Calculated properties

gaseous SnCl3(NCO)⁺ (doublet, cation of: trichloro(isocyanato)tin) was studied in ωB97X-D3(BJ), where its ZPVE equals 0.415 eV and its highest normal-mode frequency (harmonic) equals 1960 1/cm.

The N-H pair (N_O–Hᵢ) in α-aluminum oxide (ground-state configuration in each charge state) was studied in DFT-HSE06 (remark: the supercell may bias an open shell's anisotropy; not checked against measurements), where its (+1/0) charge transition level above the VBM at -1.5% hydrostatic volume change equals 0.953 eV, its (+1/0) charge transition level above the VBM at +1.5% hydrostatic volume change equals 1.009 eV, its ε(+1/0) − E_VBM at -2% biaxial (001) strain equals 0.963 eV, its ε(+1/0) − E_VBM at +2% biaxial (001) strain equals 0.820 eV, its ε(+1/0) − E_VBM for the lowest-energy orientation under [100] uniaxial stress at -1% strain equals 0.981 eV and its ε(+1/0) − E_VBM for the lowest-energy orientation under [100] uniaxial stress at +1% strain equals 0.958 eV.

Within DFT-r2SCAN, the Al-N pair (Al on Cu's site and interstitial N) in Cu in Fm-3m (108-site supercell, 3.23 Å apart, sharing 3 host neighbours, N beside 6 Cu) is found to have a change in relaxation volume upon pair formation of 0.1 Å^3, a largest displacement among the host lattice atoms of 0.15 Å, a Bader charge on Al of 1.72 e, a d_min(Al-Cu) of 2.50 Å, a displacement of Al from the ideal lattice site of 0.08 Å and a Bader charge on N of -1.21 e.

the aqueous equilibrium [SrCl(H2O)7]⁺ ⇌ [SrCl(OH)(H2O)5] + H2O + H⁺ was studied in ωB97M-V/SMD//B3LYP-D4 with 12 explicit outer waters (remark: this method missed its lab check; the method's mean absolute error on like measurements is 1.6 log units), where its −log K_a at 25 °C equals 15.4 and its standard reaction Gibbs energy at 25 °C equals 87.6 kJ/mol.